First-principles data

| compound | symmetry | case | functional | remark | result |
|---|---|---|---|---|---|
| cubic NbN | Fm-3m, No. 225 | in compression along [100], other stresses relaxed | RPBE | in r2SCAN the structure is unstable, or nearly so, even before it's strained | true stress in compression at 23% strain 374.5 GPa; true stress in compression at 23.5% strain 378.0 GPa; true stress in compression at 24% strain 375.0 GPa; true stress in compression at 25% strain 373.5 GPa; true stress in compression at 25.5% strain 381.6 GPa; true stress in compression at 26% strain 371.7 GPa |
| Si on Ga's site with added H near the interface of Si3N4 on the polar faces of GaN | - | 5.9 Å into the GaN from interface 1, the Ga face, (0001), of GaN against Si3N4 | DFT-r2SCAN | one site in one model; the passivant doesn't stay bonded at the defect; the same calculation in HSE06 missed its lab check | +2/0 CTL relative to the GaN VBM 1.84 eV |
| SiH2Cl2* → SiHCl2* + H* on CoSi2(111), Si-terminated, 1.8 PF3 nm⁻² precoverage | - | 1.12 nm² cell | RPBE//rev-vdW-DF2 | not checked against measurements | energy change of the surface reaction, each species adsorbed on its own -0.59 eV |
| SiCl4* → SiCl3* + Cl* step on Ni-terminated δ-Ni2Si(100), indexed with b < a < c, at an Si precoverage of 15.3 nm⁻² | - | 1.05 nm² cell | rev-vdW-DF2 | - | length of the breaking Si-Cl bond in the transition state 2.22 Å; modulus of the imaginary harmonic frequency of the transition structure on a rigid slab 34 cm⁻¹; q_ads(TS), net Bader charge -0.38 e; E_ZPE(TS) − E_ZPE(IS) -0.03 eV |
| gas-phase protolysis Ru(Me-amd)2(CO)2 + H2O2 → Ru(Me-amd)(OOH)(CO)2 + HMe-amd | - | HMe-amd: N,N'-dimethylacetamidine, Me-amd: N,N'-dimethylacetamidinate | PBE0-D3(BJ)//ωB97X-D3(BJ) | the same calculation in ωB97M-V missed its lab check on activation energies; the saddle lies below the separated products | ΔH‡ (298 K, singlet path, vs. separated reactants) 22.5 kJ mol⁻¹ |
| pristine (0001) facet of α-phase Al2O3 | - | Cl atom (bonded to Nb, and to Al of the surface; one of 3 alike) of intact adsorbed NbCl5, coverage 0.73 per nm² | HSE06 ΔSCF on r2SCAN+rVV10 geometries | its lab check passed, but had no case like this; at best metastable, as a reacted form is lower | EB(Cl 2p3/2) (adsorbate-free surface E_vac = 0, calibrated to one experimental line) 204.70 eV |
| 4H-SiC | - | substitutional As on the Si site complexed with substitutional Mg on the Si site, 4H polytype, charge +1, spin 1, on the hexagonal site of Si and the quasi-cubic site of Si, about Cs symmetry, nucleus: C with 3 Si at 1.85 to 1.86 Å and 1 Mg at 2.13 Å, with the most spin | r2SCAN on HSE06 geometries | - | Voronoi spin population of the atom 0.464 electrons |
| amorphous In-Ga-O with In:Ga = 2:1 | - | O atom (bonded to 4 In; 3.08 Å from the defect) at interstitial H (charge +1; as a hydroxyl; nearest metals In at 2.3 Å, In at 2.5 Å, In at 2.8 Å, In at 2.8 Å and In at 2.8 Å) | HSE06 on r2SCAN geometries | such values missed their lab check; a learned potential made the glass | NQCC C_Q for ¹⁷O 1.48 MHz |
| (101) surface of α-cristobalite SiO2 with 4.9 Q³ silanols/nm² | - | band of the rock of CH3 bonded to Si (mixed with the antisymmetric Si-C stretch of CH3 bonded to Si; the 2nd highest in wavenumber of 3 such; 2 modes per cell) at the reacting site before the step O-SiMe3* + AlMe3 → O-AlMe2* + SiMe4 (earlier: SiMe3(NMe2) binds at O-H and loses NMe2 as HNMe2), 1.6 nm² cell | rev-vdW-DF2 | not checked against measurements | integrated IR absorption intensity per cell, polarised along the surface normal 0.3 km/mol |
| amorphous In-Zn-O with In:Zn = 2:1 | - | 24 Zn atoms, defect-free, quenched sample 3 | DFT-r2SCAN | not checked against measurements; a learned potential made the glass | average initial-state chemical shift in Zn 1s binding energy for the 19 sites that are 4-fold coordinated by oxygen, referenced to the mean over all zinc sites 0.02 eV; average initial-state chemical shift in Zn 1s binding energy for the 4 sites that are 5-fold coordinated by oxygen, referenced to the mean over all zinc sites -0.27 eV |
| Si(100)-(2×1), with one OH and one H on each dimer, and every OH on the same side of the row | - | one impact of a neutral 25 eV Ar atom, incident along the normal, aimed at a point 0.1 Å from the highest Si atom, on a line that passes 0.97 Å from H 2.0 Å above the top and 0.73 Å from O 1.5 Å above the top, slab at 0 K, at the moment of the greatest force on the projectile | RPBE on r2SCAN geometries | not checked against measurements; one trajectory, not a mean | system potential energy measured from that of the unperturbed target and the free projectile 7.41 eV |
| (101) facet of anatase TiO2, fluorinated with 10.3 F per nm² | - | reaction Ti(NMe2)4* → Ti vacancy + Ti(NMe2)4(g) at a top Ti atom (originally bonded to 4 O and 2 F), 1.16 nm² cell | HSE06-D3(BJ)//r2SCAN+rVV10 | not checked against measurements; a state may be metastable | desorption energy of the volatile etch product 2.43 eV |
| subsurface oxygen occupying an interstitial position in Al-terminated Al3Ti(110) | - | the most weakly bound atom of an adsorbed layer of 5.7 O atoms/nm² (4 per cell), with the others left on the surface, most stable site 2.15 to 5 Å deep | rev-vdW-DF2 | - | O z-coordinate relative to the top atoms of the clean slab (positive towards vacuum) -3.84 Å; d_min(O–Al) 1.82 Å; d_min(O–Ti) 1.97 Å; minimum separation between this O and the remaining O adatoms 4.83 Å; partial charge on O from Bader analysis -1.75 e |
| gaseous YCl3(PMe3) | - | name: trichloro(trimethylphosphine)yttrium | binary-encounter-Bethe (BEB) theory on Hartree-Fock orbitals with an ωB97M-V threshold | not checked against measurements | peak electron-impact TICS 24.7 Å²; incident electron energy at maximum ionization cross section 71 eV |
| cubic ZnS | - | Au interstitial | DFT-HSE06 | - | minimum Au–S interatomic distance in charge state +1 2.27 Å; minimum Au–S interatomic distance in charge state 0 2.26 Å; minimum Au–S interatomic distance in charge state -1 2.27 Å |
| wurtzite AlN | P6_3mc, No. 186 | substitutional C on the N site complexed with substitutional Ge on the Al site, charge -1, spin 1/2, about Cs symmetry, nucleus: C with 1 Ge at 1.91 Å and 3 Al at 1.93 to 1.95 Å, part of the defect, 1.91 Å from the atom with the most spin | DFT-HSE06 | this charge is never the stable one | Voronoi spin population of the atom 0.003 electrons |
| β-Ga2O3 | - | substitutional Pb on the Ga site, octahedral Ga site, charge +1, no free-carrier scattering, 1e20 defects/cm³, averaged over directions | PBEsol (partly with r2SCAN force constants) + T-matrix and Boltzmann transport | the same calculation in r2SCAN missed its lab check on dopants that give free carriers; the defect's scattering is probably a little low; probably a little high, from the phonon mesh | drop in κ_lat at T = 300 K 24 %; added lattice thermal resistivity Δ(1/κL) at 300 K 19 m K/kW |
| HfO2 | Pca21 | Zr on Hf's site next to a vacancy of O, charge -1, spin 1/2, on the O site with 4 Hf at a mean 2.18 Å, about C1 symmetry, nucleus: O with 2 Hf at 2.01 to 2.08 Å and 1 Zr at 2.21 Å, 2.21 Å from the atom with the most spin | PBEsol on HSE06 geometries | the electron may be partly the host's own | ¹⁷O isotropic hyperfine coupling constant -7.03 MHz; anisotropic part b of the ¹⁷O hyperfine interaction (A∥ = a_iso + 2b) -3.65 MHz; ¹⁷O quadrupolar coupling constant CQ 1.57 MHz; Voronoi spin population of the atom 0.051 electrons |
| amorphous In-Ga-O with In:Ga = 1:1 | - | O atom (bonded to 2 In and 2 Ga; 2.35 Å from the defect) at an O vacancy (charge 0; the missing O was bonded to 3 In and 1 Ga; nearest metals Ga at 1.5 Å, In at 2.0 Å, In at 2.4 Å, In at 2.5 Å and Ga at 3.5 Å) | DFT-r2SCAN | not checked against measurements; a learned potential made the glass; with the core hole its sign may differ | initial-state O 1s core-level shift (CLS) from the mean O binding energy in the defect-free film -0.24 eV; initial-state O 1s core-level shift (CLS) from the same atom's binding energy in the pristine structure 0.16 eV |
| the reaction chd* → cyclo[CH2CHCHCHCHCH]* + H* on Cu(111) | - | chd: 1,3-cyclohexadiene | harmonic transition-state theory on rev-vdW-DF2 | this method missed its lab check on barriers | log10(k1/s⁻¹), forward step, T = 200 °C 6.5; log10(k1/s⁻¹), forward step, T = 300 °C 7.5; log10(k1/s⁻¹), forward step, T = 400 °C 8.3; base-10 logarithm of the per-site reverse rate constant in s⁻¹ at 300 °C and unit coverages 7.6; log10 of the probability of reaction per surface impingement from the gas at 300 °C -3.1 |
| interstitial O near the interface of Al2O3 on cation-terminated In0.5Ga0.5As(001) | - | 0.8 Å into the In0.5Ga0.5As from interface 2, the lower cation-terminated (001) face of In0.5Ga0.5As against Al2O3, bonded to 1 As + 1 In at charge 0, bonded to 1 Ga + 2 In at charge -2 | DFT-HSE06 | one site in one model; one charge is only metastable; this method missed its lab check | 0/-2 CTL referenced to the VBM of amorphous Al2O3 2.75 eV; trap level (0/-2) below EC of a-Al2O3 2.69 eV; -1/-2 CTL relative to the In0.5Ga0.5As VBM -0.14 eV; E_CBM(In0.5Ga0.5As) − ε(-1/-2) 0.66 eV; -1/-2 CTL referenced to the VBM of amorphous Al2O3 1.79 eV; trap level (-1/-2) below EC of a-Al2O3 3.65 eV |
| S-doped InAlP2 (P4̅m2), 3.12% S_P, 6.8×10²⁰ cm⁻³ | - | ordered alloy, periodic array of neutral dopants, at the undoped r2SCAN lattice, no spin-orbit coupling | HSE06 on r2SCAN geometries | not checked against measurements | free electrons per dopant 1; theoretical undoped host band gap 2.267 eV |
| reaction MoO2(acac)2* → MoO(acac)2* + O* on Mo(321) precovered with 1.2 acac per nm² | - | 1.67 nm² cell, acac: acetylacetonate | RPBE//rev-vdW-DF2 | the saddle has no imaginary mode on a rigid slab; the top lies below the separated reactants or products | activation barrier relative to the adsorbed reactant -0.35 eV; ETS relative to the gas-phase reactant -2.58 eV |
| the aqueous cleavage of the Ti-O bond of Ti(OH)3-OTi(OH)3 (a cluster model of TiO2) by HCl | - | 3 further explicit waters, etchant at 1 mol/L, its parts already together, a path on which the metal first binds the new group | LC-ωPBE-D3(BJ)/SMD//B3LYP-D4 | this method missed its lab check; the change with temperature is unreliable; the metal has fewer neighbors than in many solids, so may react far more easily than its film; the metal may hold too few waters; ωB97M-V's barriers on metals are below measured ones; forms with a further bridge, which can be much lower, were left out | log₁₀(k_TST/s⁻¹) per bond (80 °C, [preassociated etchant] = 1 M) 7.0 |
| amorphous oxide with a metal composition of In:Ga:Zn = 1:3:2 | - | Ga atom (bonded to 5 O and 1 H; to 5 O without the defect; 2.15 Å from the defect) at an O vacancy holding two H (charge +2; as one H on metal and a hydroxyl; the missing O was bonded to 1 Ga and 3 Zn; nearest metals Zn at 1.8 Å, Zn at 1.9 Å, Ga at 2.2 Å, Zn at 2.9 Å and Ga at 3.3 Å) | DFT-r2SCAN | such values missed their lab check; a learned potential made the glass | nuclear quadrupole coupling constant C_Q of ⁷¹Ga 31.1 MHz; EFG asymmetry parameter η 0.11 |
| P21/c Hf0.5Zr0.5O2 with 12.5% of the cations replaced by La and 6.25% by Mo | - | stress-free, one quasi-random Hf13Zr13La4Mo2O64 cell | DFT-r2SCAN | not checked against measurements; the monoclinic phase is strongly distorted | min(apc, bpc, cpc) 5.167 Å; intermediate-length cell edge in the pseudocubic setting 5.222 Å; maximum pseudocubic lattice parameter 5.496 Å |
| sinoite (Si2N2O) | - | substitutional Fe on the Si site, net spin 5 μB at charge -1 and 4 μB at charge -2 | DD-r2SCAN | such barriers missed their lab check, and real ones can be far lower | classical thermal barrier for electron capture from the 1D configuration-coordinate model, starting charge state -1 0.89 eV; Marcus barrier for electron capture in charge state -1 0.75 eV |
| amorphous In-Zn-O with In:Zn = 1:5 | - | In atom (bonded to 5 O; 3.04 Å from the defect) at interstitial H (charge -1; as a hydroxyl; nearest metals Zn at 2.4 Å, Zn at 2.4 Å, Zn at 2.7 Å, Zn at 2.7 Å and Zn at 3.0 Å) | DFT-r2SCAN | such values missed their lab check, which had only other elements; a learned potential made the glass; it may ionize in a larger cell; metals trap two of the electrons, and in HSE06 such forms are almost never as stable as charge +1; includes a lasting rearrangement of the glass | ¹¹⁵In quadrupolar coupling constant C_Q -174 MHz; EFG asymmetry parameter η 0.87 |
| the reaction Ir(MeCp)(chd)* → Ir(cyclo[C(CH2)CHCHCHCH])(chd)* + H* on Ir(211) precovered with 7.7 NH per nm² | - | 1.82 nm² cell, chd: 1,3-cyclohexadiene | harmonic transition-state theory on r2SCAN+rVV10//rev-vdW-DF2 | the same calculation in rev-vdW-DF2 missed its lab check on clean surfaces' barriers; may be too fast, as any rise to the separated fragments isn't counted | log₁₀ of the reaction probability per gas-surface collision at 300 °C, without blocking by the layer 0.0 |
| gas-phase ion-pair formation e⁻ + Ru(allyl)(CO)2 → Ru(CO)2⁺ + allyl⁻ + e⁻ | - | - | CCSD(T)//ωB97X-D3(BJ) | not checked against measurements | 0 K thermochemical threshold energy 10.28 eV |
| clean wurtzite ZnO(10-10) | - | surface Zn atom (bonded to H and 3 O; level with the adsorbate-free surface's top heavy atom) beside reacted Si2H6 (split into H4Si2 (on O and Zn) and 2 × H (on Zn)), coverage 0.75 per nm² | HSE06 ΔSCF on r2SCAN+rVV10 geometries | its lab check passed, but had no case like this; its calibration, in a metal, may not carry over; other products may be lower | EB(Zn 2p3/2) (adsorbate-free surface E_vac = 0, calibrated to one experimental line) 1026.49 eV |
| amorphous oxide with a metal composition of In:Ga:Zn = 3:1:2 | - | In atom (bonded to 6 O; 3.36 Å from the defect) at an O vacancy holding two H (charge 0; as two H on metals; the missing O was bonded to 1 In and 2 Zn; nearest metals Zn at 2.0 Å, In at 2.0 Å, Zn at 2.3 Å, In at 3.2 Å and Ga at 3.5 Å) | HSE06 on r2SCAN geometries | such values missed their lab check, which had only other elements; a learned potential made the glass | ¹¹⁵In quadrupolar coupling constant C_Q -115 MHz |